Computed values

Sc3AlO (No. 47)
functional: HSE03
theoretical band-gap energy: 0.0 eV

Mg2RhAu (No. 123), (110) surface, 6.9 Å film
functional: HISS+SOC
theoretical band-gap energy: 0.0 eV

KAgC2 (No. 131)
functional: DD-RSH-CAM
theoretical band-gap energy: 5.1 eV

FeCoNi4 (Pmm2), (110) surface, 6.0 Å film
functional: HISS
theoretical band-gap energy: 0.0 eV

SrZnCl4 (No. 88)
functional: DFT (r2SCAN)
theoretical band-gap energy: 5.2 eV

Sr2Sn, (001)-oriented slab, about 10 Å thick
functional: HISS
theoretical band-gap energy: 0.5 eV

V3Mo8 (C2/m), (100) surface, 14.1 Å film
functional: BEEF-vdW
theoretical band-gap energy: 0.0 eV

Sn2Si5C (I-4)
functional: hybrid DFT (HSE06)
theoretical band-gap energy: 0.9 eV

Nb3S4 (No. 164)
functional: HSE03
theoretical band-gap energy: 0.0 eV
expt.: Nb3S4 (P63/m): band gap 0 eV (a metal, no gap)

K2AgAuS2 (No. 38)
functional: HISS
theoretical band-gap energy: 2.1 eV

AgCuTl2Cl6 (I4/mmm), (100) surface, 6.9 Å film
functional: DFT (PBEsol)
theoretical band-gap energy: 0.4 eV

In2Al3P4Sb (Cm)
functional: HISS
theoretical band-gap energy: 2.0 eV

Rb2MnF5 (No. 123)
functional: TM
remark: not the ground state
theoretical band-gap energy: 0.3 eV

LiFeSn2O6 (No. 146)
functional: LDA+SOC
theoretical band-gap energy: 0.4 eV

Ca3SiO4Br2 (P-1), (110) surface, 8.8 Å film
functional: DFT (r2SCAN)
theoretical band-gap energy: 4.1 eV

ZrRhCuSi2 (No. 119), (100) surface, 3.7 Å film
functional: hybrid DFT (HSE06)
theoretical band-gap energy: 0.0 eV

InGaSSe2 (No. 160), ultrathin sheet, 2 layers
functional: HSE06+D3(BJ)
remark: doubtful: the run may have ended in a false, metastable or unconverged electronic or spin state
theoretical band-gap energy: 1.1 eV

BeCd4SSe4 (No. 160), (11-20) surface, 8.2 Å film
functional: N12-SX
theoretical band-gap energy: 2.5 eV

CaY3Zr2N6 (No. 12), (100) surface, 7.1 Å film
functional: r2SCAN+rVV10+SOC
theoretical band-gap energy: 0.0 eV

Hf6AgSb2, (10-10)-oriented slab, about 13 Å thick (on the ordered crystal's own axes), with Sc for the outermost Hf
functional: hybrid DFT (HSE06)
theoretical band-gap energy: 0.0 eV

Sr4Cu4Si7Ge (No. 8)
functional: hybrid DFT (HSE06)
theoretical band-gap energy: 0.0 eV

Ta4WMn5 (P4/mmm)
functional: HSE12
theoretical band-gap energy: 0.0 eV

Ti4Cu3PtAl8 (No. 139)
functional: DFT (r2SCAN)
theoretical band-gap energy: 0.0 eV

Mg2STe (No. 122), (110) surface, 6.4 Å film
functional: DFT (r2SCAN)
theoretical band-gap energy: 3.0 eV